r²SCAN+rVV10 run on a free-standing (111) film of 5 cation layers cut from polar orthorhombic (Pca21) HfO2, polar axis c, with 1 × (O replaced by 2 F) on each face per 45 Å² cell (remark: not checked against measurements) finished: mean metal–ligand bond distance ⟨d⟩ in metal layer 1 numbered from the positive polar face = 2.105 Å, mean metal–ligand bond distance ⟨d⟩ in metal layer 2 numbered from the positive polar face = 2.123 Å, mean metal–ligand bond distance ⟨d⟩ in metal layer 3 numbered from the positive polar face = 2.121 Å, mean metal–ligand bond distance ⟨d⟩ in metal layer 4 numbered from the positive polar face = 2.118 Å, mean metal–ligand bond distance ⟨d⟩ in metal layer 5 numbered from the positive polar face = 2.093 Å
r²SCAN+rVV10 run on t-Hf0.5Zr0.5O2 (110) slab in vacuum (P42/nmc, 6 cation layers), indexing cell 3.6 × 3.6 × 5.2 Å, alternate-plane Hf/Zr order, substitution per face: 1 NH for O per 26 Å² (remark: not checked against measurements; it may have no barrier to the lower form; only metastable) finished: mean bond length in cation plane 1 from each surface, averaged over both sides = 2.097 Å, mean bond length in cation plane 2 from each surface, averaged over both sides = 2.141 Å, mean bond length in cation plane 3 from each surface, averaged over both sides = 2.139 Å
r²SCAN+rVV10 run on substrate-free ultrathin film of anatase-type TiO2 (parent space group I41/amd, (100) orientation, 8 cation layers), 2×1 slab model with a 72 Å² cross section, 4 H2O added to each of its two faces (remark: not checked against measurements) finished: mean bond length in cation plane 1 from each surface, averaged over both sides = 1.934 Å, mean bond length in cation plane 2 from each surface, averaged over both sides = 1.950 Å, mean bond length in cation plane 3 from each surface, averaged over both sides = 1.943 Å, mean bond length in cation plane 4 from each surface, averaged over both sides = 1.945 Å
r²SCAN+rVV10 run on a free-standing (010) film of 6 cation layers cut from polar orthorhombic (Pca21) ZrO2, polar axis c, with 4 H2O taken up on each face per 27 Å² cell (remark: not checked against measurements; some molecules are loosely bound and turn easily; sensitive to the arrangement of H) finished: mean cation–anion bond length in cation layer 1 (numbered from the higher-vacuum-level side) = 2.142 Å, mean cation–anion bond length in cation layer 2 (numbered from the higher-vacuum-level side) = 2.149 Å, mean cation–anion bond length in cation layer 3 (numbered from the higher-vacuum-level side) = 2.148 Å, mean cation–anion bond length in cation layer 4 (numbered from the higher-vacuum-level side) = 2.142 Å, mean cation–anion bond length in cation layer 5 (numbered from the higher-vacuum-level side) = 2.129 Å, mean cation–anion bond length in cation layer 6 (numbered from the higher-vacuum-level side) = 2.205 Å
r²SCAN+rVV10 run on a free-standing (010) film of 10 cation layers cut from β (C2/m) Ga2O3, indexed on a 12.2 × 3.0 × 5.8 Å cell, with 2 × (O replaced by 2 F) on each face per 69 Å² cell (remark: not checked against measurements) finished: mean cation–anion bond length in cation layer 1 (numbered from the higher-vacuum-level side) = 1.859 Å, mean cation–anion bond length in cation layer 2 (numbered from the higher-vacuum-level side) = 1.934 Å, mean cation–anion bond length in cation layer 3 (numbered from the higher-vacuum-level side) = 1.925 Å, mean cation–anion bond length in cation layer 4 (numbered from the higher-vacuum-level side) = 1.929 Å, mean cation–anion bond length in cation layer 5 (numbered from the higher-vacuum-level side) = 1.929 Å, mean cation–anion bond length in cation layer 6 (numbered from the higher-vacuum-level side) = 1.929 Å
r²SCAN+rVV10 run on a free-standing (110) film of 10 cation layers cut from rock salt (Fm-3m) MgO, 2×2 cell, with 2 × (O added as a peroxide) on each face per 50 Å² cell (remark: not checked against measurements) finished: mean bond length in cation plane 1 from each surface, averaged over both sides = 1.987 Å, mean bond length in cation plane 2 from each surface, averaged over both sides = 2.085 Å, mean bond length in cation plane 3 from each surface, averaged over both sides = 2.090 Å, mean bond length in cation plane 4 from each surface, averaged over both sides = 2.093 Å, mean bond length in cation plane 5 from each surface, averaged over both sides = 2.094 Å